Calculated properties

When the (110) facet of orthorhombic manganese nickel germanide Mn3NiGe3 (space group Pnma) is calculated with DFT-r2SCAN, the E_vac − EF is 4.38 eV.
We ran DFT-r2SCAN on the (010) facet of orthorhombic Co-Au-Al compound CoAu4Al4 (space group Cmmm) (spin-paired calculation) and found that its E_vac − EF is 4.90 eV.
When the (211) facet of cubic V-Rh compound VRh3 (space group Pm-3m) is calculated with DFT-r2SCAN, the E_vac − EF is 4.56 eV.
We ran DFT-r2SCAN on the (013) facet of orthorhombic Nb-Al compound Nb4Al (space group Fmmm) and found that its E_vac − EF is 3.70 eV.
We ran DFT-PBEsol on the (116) facet of tetragonal hafnium antimonide Hf2Sb (space group I4/mmm) and found that its E_vac − EF is 3.87 eV.
When the (12-33) facet of trigonal Fe-Co compound Fe7Co2 (space group P-3m1) is calculated with DFT-r2SCAN, the E_vac − EF is 4.18 eV.
When the (100) facet of cubic Ba-La-Pt compound BaLaPt4 (space group F-43m) is calculated with DFT-r2SCAN, the E_vac − EF is 2.51 eV.
We ran DFT-r2SCAN on the (301) surface of Ta3B2 (space group P4/mbm) and found that its E_vac − EF is 4.18 eV.
When the (110) facet of cubic Li-Cu-Al compound Li2CuAl (space group F-43m) is calculated with DFT-r2SCAN, the E_vac − EF is 3.79 eV.
We ran DFT-PBEsol on the (112) facet of orthorhombic scandium ruthenium carbide Sc3RuC4 (space group Immm) and found that its E_vac − EF is 3.55 eV.
When the (011) facet of orthorhombic molybdenum phosphide Mo2P (space group Pnma) is calculated with DFT-r2SCAN, the E_vac − EF is 3.93 eV.
We ran DFT-r2SCAN on the (11-21) facet of hexagonal yttrium hafnium tantalum boride YHfTaB6 (space group P-6m2) and found that its E_vac − EF is 3.84 eV.